Calculated properties

FeGa in #221 was studied in PET-OMat-S (machine-learned potential), where its longitudinal speed of sound in a polycrystal equals 5.286 km/s, its transverse speed of sound in a polycrystal equals 2.555 km/s and its elastic Debye temperature equals 372.3 K.
MgCdZnSeS2 in C2 was studied in PBEsol, where its longitudinal speed of sound in a polycrystal equals 4.619 km/s, its transverse speed of sound in a polycrystal equals 2.215 km/s and its elastic Debye temperature equals 260.3 K.